First-principles data

When WZ Zn0.67Mg0.33O(0001) between W-terminated WN(0001) plates with no voltage across them (8 cation planes thick, ordered alloy with zigzag chains of the rarer cation, NiAs-type WN strained to fit the film, single domain, at the interface that the polarization points away from) is calculated with r2SCAN+rVV10 (remark: not checked against measurements; an interface reacted), the N_contacts/A for O(film)–W(electrode) is 25.7 per nm², the shortest O(film)–W(electrode) distance is 2.06 Å, the average O(film)–W(electrode) contact distance is 2.12 Å, the N_contacts/A for Zn(film)–W(electrode) is 22.0 per nm², the shortest Zn(film)–W(electrode) distance is 2.79 Å and the average Zn(film)–W(electrode) contact distance is 3.06 Å.